DFT results

HSE06 on r²SCAN geometries gives an O atom (bonded to 1 In, 1 Ga and 2 Zn; 2.76 Å from the defect) at interstitial H (charge +1; as a hydroxyl; nearest metals Zn at 2.3 Å, Zn at 2.4 Å, In at 2.6 Å, In at 2.6 Å and In at 2.8 Å) in amorphous In-Ga-Zn oxide (In:Ga:Zn = 3:1:2) (remark: such values missed their lab check; a learned potential made the glass) a ¹⁷O QCC (C_Q) of -2.81 MHz.
ωB97M-V//ωB97X-D3(BJ) predicts that the gas-phase dissociative ionization e⁻ + SiH3(CH2SiMe3) → SiH3⁺ + CH2SiMe3 + 2 e⁻ (remark: not checked against measurements) has a thermodynamic energy threshold E_thr at 0 K of 11.78 eV.
r²SCAN+rVV10 predicts that a nitrogen vacancy point defect sitting on the 180° wall between polar domains, wall plane (10-10), in AlN with the wurtzite (B4) structure (zigzag IDB*, +2% biaxial strain perpendicular to c, q = +1, 93 Å² of wall per defect, moving wall constrained to stay flat) (remark: not checked against measurements; uncorrected for its images' field, which can attract the wall) has an activation energy for the domain wall to step through the defect (easier direction) of 2.185 eV, a ΔE‡ of the domain-wall step through the defect, harder direction of 2.396 eV, a maximum cumulative energy rise as the domain wall passes the defect, easier direction of 2.720 eV and an overall energy barrier for the domain wall to pass the defect, harder direction of 2.735 eV.
r²SCAN on HSE06 geometries predicts that C_Al in alpha-alumina (space group #167) (charge 0, spin 1/2, about C3 symmetry, nucleus: O with 1 C at 1.40 Å and 3 Al at 1.95 to 2.19 Å, 1.4 Å from the atom with the most spin, mean of 3 alike) has a ¹⁷O quadrupole coupling constant of -9.24 MHz and a net unpaired spin inside the atomic Voronoi polyhedron of 0.056 electrons.